Computed values

Formula; Space group; System; Method; Remark; Result
NbMoIr2; P4/mmm; -; r²SCAN; -; "magnitude of the Ir quadrupole coupling constant 64.6 MHz; highest nuclear quadrupole resonance frequency of iridium 34.4 MHz"
double perovskite LiLa2TaO6; -; -; GW (G0W0 from r²SCAN); -; calculated bandgap 6.1 eV
Fe4CoIr7; P-3m1; -; r²SCAN with spin–orbit coupling; -; Co orbital magnetic moment (spin quantization axis along a) 0.056 Bohr magnetons
C14H14MnN10; P-1; -; r²SCAN; -; "magnetic transition temperature (MFA) 171 K; Weiss temperature -123 K; width of the magnon spectrum 14 meV; largest spin-wave velocity 7.5 km/s; slowest magnon speed 0.03 km/s"
YPd2Ge2; P4/nmm; -; r²SCAN; -; "second-order elastic constant C11 167 GPa; second-order elastic constant C12 86.7 GPa; second-order elastic constant C44 36.0 GPa"
Y2TiCo2; Immm; -; r²SCAN with spin–orbit coupling; -; "Ti orbital moment for magnetization along the c axis -0.017 Bohr magnetons; orbital magnetic moment of yttrium with spins along the b axis -0.004 Bohr magnetons; orbital magnetic moment of titanium with spins along the b axis -0.026 Bohr magnetons"
Ba2CeNpO6; Fm-3m; -; r²SCAN; -; "cohesive energy of the solid 6.34 eV/atom; D_calc 7.10 g/cm3"
TlPu3O9; Cmmm; -; r²SCAN; -; "shortest Pu–O bond length 1.95 Å; shortest Tl–O bond length 3.45 Å"
kieserite-type MgSeO4·H2O; C2/c; T = 300 K; r²SCAN; -; "intragrain lattice thermal conductivity along a for a grain size of 100 nm 4.3 W/(m K); single-grain lattice thermal conductivity κl (b axis, 100 nm grain) 3.8 W/(m K); c-axis lattice thermal conductivity of a single 100 nm grain 3.6 W/(m K)"
Ag2FeF5; Immm; -; r²SCAN with spin–orbit coupling; -; "MAE density 0.075 MJ/m³; magneto-crystalline anisotropy energy E_MCA 0.051 meV per magnetic atom"
vacancy-ordered double perovskite Cs2PdI6; -; -; HSE06 with spin–orbit coupling; -; "thermopower S (undoped, T = 300 K) -450 uV/K; thermopower S (undoped, T = 600 K) -233 uV/K; thermopower S (undoped, T = 900 K) -161 uV/K"
Ti2Nb5; I4/mmm; -; r²SCAN with spin–orbit coupling; -; "MAE density 0.0034 MJ/m³; magneto-crystalline anisotropy energy E_MCA 0.0013 meV per magnetic atom"
WFeP; Pnma; -; r²SCAN; -; Weiss temperature 15 K
Mo4Cr5; I4/mmm; -; r²SCAN with spin–orbit coupling; -; "Mo orbital moment for magnetization along the c axis -0.007 Bohr magnetons; Mo orbital magnetic moment (spin quantization axis along a) -0.006 Bohr magnetons"
Cu5ZnO8; F-43m; -; r²SCAN; The state that began with all its spins parallel has reversed spins on Cu1, and lies 36 meV per spin above this order in r2SCAN, which is far more than spins in those directions do in the model. So its spins don't follow the model, and none of these values can be relied on; Weiss temperature 239 K
P-6m2 MoP(10-11)/R-3m B(10-11) stack; -; -; r²SCAN+rVV10; this method failed a lab check: work of separation; work of separation (WoS) 3.28 J m-2